{"formula": "Hf3ZrO8", "sg": "P-4m2, no. 115", "case": "+1.2% biaxial strain in the (001) plane", "xc": "PET-OMAD-S (machine-learned potential)", "E_strain [meV/atom]": 5.342, "mean biaxial stress (tension positive) [GPa]": 6.481}
{"formula": "rock salt scandium nitride", "case": "+1.5% biaxial strain in the (001) plane", "xc": "SevenNet-0 (machine-learned potential)", "E_strain [meV/atom]": 4.726, "mean biaxial stress (tension positive) [GPa]": 4.424}
{"formula": "NiFe", "sg": "Pmmn, no. 59", "case": "+2% biaxial strain in the (001) plane, other dimensions held", "xc": "GGA-PBEsol", "remark": "doubtful", "E_strain [meV/atom]": 12.08}
{"formula": "Al2PSb", "sg": "R3m", "case": "+1.6% biaxial strain in the (0001) plane, other dimensions held", "xc": "GGA-PBE", "E_strain [meV/atom]": 5.796, "mean biaxial stress (tension positive) [GPa]": 2.205}
{"formula": "Ti2CN", "sg": "R-3m, no. 166", "case": "+1.5% uniaxial strain along [1-100]", "xc": "GFN1-xTB (tight binding)", "E_strain [meV/atom]": 2.287, "longitudinal stress in uniaxial tension (+) or compression (−) [GPa]": 4.625}
{"formula": "orthorhombic La2TiO5", "case": "-2% biaxial strain in the (001) plane", "xc": "PET-MAD-S 1.6 (machine-learned potential)", "E_strain [meV/atom]": 5.345, "mean biaxial stress (tension positive) [GPa]": -2.622}
{"formula": "MnFe2", "sg": "P-3m1", "case": "+1.5% biaxial strain in the (0001) plane", "xc": "GGA-PBE", "remark": "doubtful", "E_strain [meV/atom]": 6.693}
{"formula": "In2Ga2AlN5", "sg": "Imm2, no. 44", "case": "+1% biaxial strain in the (001) plane", "xc": "MACE-MPA-0 (machine-learned potential)", "E_strain [meV/atom]": 1.446, "mean biaxial stress (tension positive) [GPa]": 1.754}